DFT results

formula	symmetry	case	functional	remark	result
a-In–Ga–Zn–O with cation ratio In:Ga:Zn = 3:1:1	-	O atom (bonded to 3 In; 3.05 Å from the defect) at an O vacancy (charge +2; the missing O was bonded to 4 In; nearest metals In at 2.3 Å, In at 2.4 Å, In at 2.5 Å, In at 2.6 Å and In at 3.6 Å)	r²SCAN	such values missed their lab check; a learned potential made the glass	quadrupole coupling C_Q of ¹⁷O 5.17 MHz; field-gradient asymmetry η 0.61
reaction Ti(N(CH3)2)Cp(NH)* → Ti(N(CH3)2)CpN* + H* on N/Ti-terminated TiN(100)	-	-	optB88-vdW//rev-vdW-DF2	the same calculation in rev-vdW-DF2 missed its lab check	activation barrier from the adsorbed reactant 1.59 eV
a-In-Ga-O (cation ratio In:Ga = 3:1)	-	metal with a share of the trapped electrons at interstitial H (charge -1; with two electrons trapped on metals)	HSE06 ΔSCF on r²SCAN geometries	not checked against measurements; a learned potential made the glass; most sites may ionize in a larger cell; some sites aren't minima in HSE06; some sites include a lasting rearrangement of the glass; most sites are probably less stable than at charge +1	scatter (1σ) of the core-level In 3d binding-energy shift (over 25 sites where that is In) 0.29 eV
dissociative electron ionisation of an isolated AlCl3(PH3) molecule giving neutral AlCl2(PH3), Cl⁺ and 2 outgoing electrons	-	-	r²SCAN-D4//ωB97X-D3(BJ)	not checked against measurements	thermochemical threshold energy at 0 K 18.11 eV
2H-molybdenum diselenide	-	As substituting for Se (AsSe), dopant-favourable growth limit, (Δμ_As, Δμ_Se) = (-0.19, -0.87) eV with respect to the elements	r²SCAN+rVV10 with HSE06 band edges	not checked against measurements	formation energy with Fermi level at valence band top (charge -1) 1.11 eV; formation energy with Fermi level in mid gap 0.42 eV
a free-standing (11-20) film of 3 cation layers cut from α (corundum, R-3c) Al2O3	-	indexed on a 4.8 × 4.8 × 13.0 Å cell, bare	r²SCAN+rVV10	not checked against measurements; it may have no barrier to the lower form; only metastable	surface stress along the cell's 5.12 Å edge (positive if tensile) 0.32 N/m; surface stress perpendicular to the cell's 5.12 Å edge (positive if tensile) 3.23 N/m; magnitude of the shear surface stress along the cell's 5.12 Å edge 1.47 N/m
pristine ruthenium (0001) substrate	-	C atom (bonded to 3 H and Pt, and to Ru of the surface; one of 2 alike) of intact adsorbed Pt(MeCp)Me3, adsorbed at a surface density of 0.99 × 10¹⁴ per cm²	RPBE ΔSCF on r²SCAN+rVV10 geometries	its lab check passed, but had no case like this; partly dissociated, with a bond stretched by over 18%; at best metastable, as a reacted form is lower	core-level C 1s binding energy (from the Fermi level, calibrated to one measured line) 283.77 eV
wurtzite ZnO	P63mc	N on O's site next to N on O's site, charge +1, spin 1/2, about C1 symmetry, nucleus: O with 4 Zn at 1.92 to 1.98 Å, 3.82 Å from the atom with the most spin	r²SCAN on HSE06 geometries	this charge is never the stable one; the sign means little, as η is near 1	quadrupole coupling eQVzz/h of ¹⁷O 0.90 MHz
a-InGaZnO4 obtained at a quenching rate of 270 K ps⁻¹	-	O atom (bonded to 2 In, 1 Ga and 1 Zn at 1.87 to 2.30 Å), defect-free quenched configuration #4	LAK on r²SCAN geometries	such values missed their lab check; a learned potential made the glass; the sign means little, as η is near 1	quadrupole coupling C_Q of ¹⁷O -1.04 MHz
Pt_2 on single-layer WS2	-	lowest-energy structure found, unreacted with the surface	rev-vdW-DF2	the same calculation in r2SCAN+rVV10 missed its lab check; the program warned about an electronic state	binding energy per atom against free atoms (positive if bound) 3.05 eV
a-In–Ga–Zn–O with cation ratio In:Ga:Zn = 2:1:3	-	O atom (bonded to 1 In, 1 Ga and 1 Zn; 2.89 Å from the defect) at an O vacancy holding one H (charge +1; as H on metal; the missing O was bonded to 2 In, 1 Ga and 1 Zn; nearest metals In at 2.1 Å, In at 2.3 Å, Ga at 2.3 Å, Zn at 3.0 Å and Zn at 3.4 Å)	LAK on r²SCAN geometries	such values missed their lab check; a learned potential made the glass	quadrupole coupling C_Q of ¹⁷O 4.37 MHz
Pca2₁ Hf0.5Zr0.5O2 with 6.25% La on cation sites, compensated by vacancies on 1.56% of O sites	-	(001) film, +1% biaxial strain, one Hf15Zr15La2O63 SQS	r²SCAN+rVV10	-	effective coordination number of O 3.3; mean bond length of O 2.148 Å